Computed values

When the Lu–Lu complex (Lu_Hf–Lu_Hf) in monoclinic hafnium dioxide (charge -1, spin 1/2, about C1 symmetry, nucleus: Hf with 7 O at 2.05 to 2.21 Å, 2.1 Å from the atom with the most spin) is calculated with DFT-HSE06 (remark: this charge is never the stable one; the isotropic part lacks core polarization), the A_iso(¹⁷⁷Hf) is -21.2 MHz and the ¹⁷⁷Hf dipolar HFC A_dip (A∥ = A_iso + 2A_dip) is -0.81 MHz.

We ran r2SCAN on HSE06 geometries on the N–Y complex (N_O–Y_Hf) in hafnium zirconate (Pc) (polar orthorhombic phase, Hf and Zr in alternate (001) planes, charge +3, spin 1/2, on the O site with 2 Hf and 1 Zr at a mean 2.11 Å, about C1 symmetry, nucleus: Hf with 7 O at 2.07 to 2.34 Å, 3.19 Å from the atom with the most spin) (remark: the isotropic part lacks core polarization) and found that its A_iso(¹⁷⁷Hf) is 22.8 MHz and its ¹⁷⁷Hf dipolar HFC A_dip (A∥ = A_iso + 2A_dip) is 2.82 MHz.